1. LaRuIn4, (001) surface slab, about 15 Å thick (on the ordered crystal's own axes), with Ga for the outermost In: HSE06 calculated bandgap energy 0.00 eV
2. rhombohedral Sc5CuSe2S6 (space group #160): PBEsol atomic volume 21.1 Å^3/atom
3. tetragonal NbV4Mn5 (space group #123), (110)-oriented surface, 8.1 Å film: r2SCAN (remark: doubtful) WF 4.56 eV
4. tetragonal SrZn2InGa (space group #107), (100)-oriented surface, 6.6 Å film: HSE12s WF 3.61 eV
5. Y4Au5In (space group P4/mmm), (110) surface, 7.5 Å film: r2SCAN average nearest-neighbor distance 2.978 Å, film thickness (nucleus to nucleus) 5.366 Å, minimum atomic pair distance r_min 2.925 Å
6. hexagonal Mn5Si (space group #189), (10-10)-oriented surface, 14.7 Å film: PBEsol (remark: doubtful) N(E) within ~0.2 eV of E_F 0.908 states/eV per atom, spin polarization around the Fermi energy -7.08 %, highest spin moment of any atom 2.877 μ_B
7. hexagonal CaAgBi (space group #186), (10-10)-oriented surface, 8.3 Å film: HSE06 calculated minimum direct band gap 0.422 eV
8. rhombohedral LiTbSe2 (space group #166), (11-20)-oriented surface, 8.1 Å film: HSE06 calculated bandgap energy 2.49 eV